Zn3PbSi2Cl18, sheet by r2SCAN meta-GGA (remark: doubtful: the cell and its end members may not have kept one structure) => energy of mixing from ZnPbCl6 and ZnSiCl6 as such sheets 1.218 meV/atom